DFT results

| Formula | Theory | Remark | Rate per path of descending the step by a hop (25 °C) [s⁻¹] | Rate per path of descending the step by a hop (100 °C) [s⁻¹] | Rate per path of descending the step by a hop (250 °C) [s⁻¹] | Rate per path of descending the step by a hop (400 °C) [s⁻¹] |
|---|---|---|---|---|---|---|
| single Pd adatom at a close-packed step on vicinal Ir(100) | transition-state theory on PBEsol with r²SCAN+rVV10's prefactor | the same calculation in r2SCAN+rVV10 missed its lab check on barriers | 7.4e-08 | 0.00065 | 20 | 6300 |
| lone Pd adatom at a B-type step edge on the Pd(111) surface | transition-state theory on PBEsol | the same calculation in r2SCAN+rVV10 missed its lab check on barriers; the program warned about an electronic state | 3.6 | 820 | 410000 | 1.3e+07 |